First-principles data

crystal	symmetry	system	functional	remark	result
amorphous In-Ga mixed oxide with a molar In-to-Ga ratio of 3:1	-	O atom (bonded to 2 In and 2 Ga at 1.94 to 2.37 Å), quenched structure 8, no defects	LAK on r2SCAN geometries	such values missed their lab check; a learned potential made the glass	electric quadrupole coupling constant C_Q of the O-17 nucleus -3.20 MHz
amorphous In-Ga-Zn oxide (In:Ga:Zn = 1:1:2)	-	O atom (bonded to 1 In, 1 Ga and 1 Zn; 3.41 Å from the defect) at interstitial H (charge -1; as H on metal; nearest metals Zn at 1.6 Å, Ga at 1.7 Å, Ga at 3.5 Å, In at 3.5 Å and In at 3.6 Å)	r2SCAN	such values missed their lab check; a learned potential made the glass; usually not the lowest form at this charge	electric quadrupole coupling constant C_Q of the O-17 nucleus 4.84 MHz; quadrupolar asymmetry parameter η_Q 0.80
α-cristobalite SiO2(101) slab carrying 4.9 OCH3 per nm² of surface	-	C atom (in CO; bonded to O, and to O and C of the surface) of reacted CO (turned into C2H3O (with CH3 from the slab, on O)), surface coverage 0.61 nm⁻²	r2SCAN ΔSCF on r2SCAN+rVV10 geometries	its lab check passed, but had no case like this; other products may be lower; less sure, as electrons probably drifted into a level that the hole pulls down	C 1s core-level binding energy (CLBE, from the surface's pre-adsorption vacuum level, aligned to one measured peak) 293.77 eV
5-layer MoS2 film with layer sequence AbA BcB CbC BaB AbA (anion sites in capitals, lettered from the bottom)	-	atomic planes listed from the bottom, A/B/C for anions and a/b/c for cations	rev-vdW-DF2	not checked against measurements; this method probably binds layers somewhat too strongly	interlayer binding energy per unit area per interface 22.72 meV/Å²
polar orthorhombic (Pca21) HfO2 with La on 6.25% of the cation sites and compensating vacancies on 1.56% of the O sites	-	(111) film at -2% biaxial strain, one quasi-random Hf30La2O63 cell, uniform polarization reversal with the polar and spacer layers swapping roles	HSE06 on r2SCAN+rVV10 geometries	not checked against measurements	energy barrier to polarisation reversal, ΔE_b 55.8 meV per formula unit
beta-gallium oxide	C2/m	complex of nitrogen at the oxygen position and a gallium-site vacancy, CN(Ga site) = 4 O at 1.84 Å on average, CN(O site) = 3 Ga at 1.87 Å on average, total moment 0 μ_B in the +2 charge state and 1 μ_B in the +1 charge state	HISS	one charge is never the lowest (negative U); the same atoms are lower as another defect; it has rearranged away from the named sites; this method missed its lab check	(+/2+) charge transition level above the VBM 3.19 eV; (+/2+) charge transition level below the CBM 2.20 eV
bare Au(111)	-	ordered monolayer of the phosphonic acid C11H26NO3P (R-PO(OH)2 → RPO3H* + ½ H2, R = 11-aminoundecyl), 3.43 molecules per nm², 1 per cell	rev-vdW-DF2	without the herringbone reconstruction	n(gauche) for the tail bonds 0 per cell; average number of molecule–surface bonds 2 per molecule; mean O_ads–Au_surf bond length 2.29 angstrom
(111) surface of aluminum, initially bare, with 7.3 chlorine atoms added per square nanometer	-	recoil ejection of AlCl2 from the surface, recoil: 6.847 eV to whole AlCl2, direction: outward normal, Al-Cl bonds to surface: 2, depth of group's Al below highest atom: 2.07 Å, cell: 0.83 nm², temperature: 0 K, one trajectory	r2SCAN molecular dynamics	the fragment may still share charge with the slab where its flight was stopped	outgoing polar angle θ_out of AlCl4 at the point of escape 2 deg; in-plane centre-of-mass kinetic energy of the AlCl4 group as it comes free 0.00 eV; internal kinetic energy of AlCl4 at the moment of escape 2.20 eV; kinetic energy in the slab upon escape of the AlCl4 species 0.18 eV; maximum slab-atom displacement d_max as the AlCl4 clears the surface 0.50 angstrom